Crystal	Case	Method	Remark	E_ads of the molecule (negative = bound) [eV]
a-Al2O3 (7.2 OH/nm²)	tricarbonyl(trimethylenemethane)ruthenium adsorbed on a full inhibitor layer of (dimethylamino)trimethylsilane (bound by SiMe3(NMe2) + H* → SiC3H9* + C2H7N; 2.7 per nm²), less one molecule per cell,, 1.11 nm² of surface per supercell	r2SCAN+rVV10	not checked against measurements; one patch of a glass that a learned potential made; the slab has a lower form	-0.74
bare Ru(0001)	HfI4 adsorbed on a full inhibitor layer of (dimethylamino)trimethylsilane (bound by SiMe3(NMe2) → SiC5H14N* + ½ H2; 1.9 per nm²), less one molecule per cell,, 1.57 nm² cell	rev-vdW-DF2//r2SCAN+rVV10	not checked against measurements	-4.32